| compound | symmetry | method | result |
|---|---|---|---|
| tetragonal La3SiN | P4/mbm | r2SCAN+rVV10 | resistivity times mean free path along worst axis 24.2 ×10⁻¹⁶ Ω m²; spin polarisation of current 0.0 % |
| tetragonal Sc2ZrAu2 | P4/mbm | r²SCAN | states at the Fermi level 0.83 per eV per atom |
| cubic ScCoPtAl | F-43m | r²SCAN | colour CIELAB (L*) 74; colour CIELAB (a*) -3; colour CIELAB (b*) 3; colour CIELAB (C*) 4 |
| tetragonal BaCa2LaPt | P4/mmm | r²SCAN | states at the Fermi level 0.73 per eV per atom |
| monoclinic Ru2Ir | C2/m | r²SCAN | permittivity at 633 nm (ε1) 7.0; permittivity at 633 nm (ε2) 43 |
| orthorhombic lithium manganese(III) oxide | - | r2SCAN+U | field gradient Vzz (Li) 0.061 ×10²¹ V/m²; field gradient's asymmetry (Li) 0.62; quadrupole coupling size (Li) 0.059 MHz; highest NQR line (Li) 0.031 MHz; field gradient Vzz (Mn) -1.15 ×10²¹ V/m²; field gradient's asymmetry (Mn) 0.54 |
| triclinic C24H32N4O6 | P-1 | r2SCAN+rVV10 | electron density of states mass 3.2 m_e; effective density of conduction states at 300 K 1.4e+20 per cm³; distance to the next conduction band 0.05 eV; hole density of states mass 17 m_e; effective density of valence states at 300 K 1.8e+21 per cm³; distance to the next valence band 0.02 eV |
| orthorhombic Fe2WO6 | Pnnm | r2SCAN+U | field gradient Vzz (Fe) 2.38 ×10²¹ V/m²; field gradient's asymmetry (Fe) 0.73; field gradient Vzz (W) -27.0 ×10²¹ V/m²; field gradient's asymmetry (W) 0.44 |
| triclinic CaMg3Si3O10 | P-1 | r²SCAN | electron effective mass 0.45 m_e |
| tetragonal Lu5Sn3O | I4/mcm | r²SCAN | magnetic moment 0.12 μB/atom |
| Mn2PtO6 | P321 | r2SCAN+U | mean Bader charge (Mn) 2.03 e; mean Bader charge (Pt) 1.74 e; mean Bader charge (O) -0.97 e |
| monoclinic Y4GeBi2Se | P2/m | r2SCAN+rVV10 | interband ε2 (3 eV) 11; interband ε2 (5 eV) 9.1 |
| triclinic RaAlSi5O2N7 | P1 | r²SCAN | electron effective mass 0.42 m_e |
| cubic TiTcPtGa | F-43m | r²SCAN | calculated band gap 0.00 eV |
| BaIrV2O8 | P-3 | r²SCAN | volume 14.7 Å³/atom |
| triclinic C2H14Mn2N2O10P2 | P1 | r2SCAN + spin-orbit coupling | magnetic anisotropy constant 0.025 MJ/m³; magnetic anisotropy energy 0.021 meV per magnetic atom |